Computed values

Crystal & Symmetry & Case & Functional & Shortest In-P distance (among the unstrained crystal's neighbours, at the highest stress) [Å] & Longest In-P distance (among the unstrained crystal's neighbours, at the highest stress) [Å] & Shortest Mg-P distance (among the unstrained crystal's neighbours, at the highest stress) [Å] & Longest Mg-P distance (among the unstrained crystal's neighbours, at the highest stress) [Å] \\
\hline
InP & F-43m & ordered alloy formed by replacing 1 out of every 8 In atoms with Mg, charge-neutral In$_7$MgP$_8$ cell with F-43m symmetry, sheared on the (111) plane in the [11-2] direction, remaining stresses relaxed to zero & r²SCAN & 2.49 & 2.67 & 2.52 & 2.60 \\